Computed values

We ran HSE06@PBE on a sheet of W2SSe3 in P2/m (1 layer) and found that its calculated E_g^dir is 2.186 eV.
When Ge_Ga in In2GaSb3 in Cm, #8 (1 in 5) is calculated with DFT (r2SCAN) (remark: doubtful), the substitutional energy is 0.94 eV.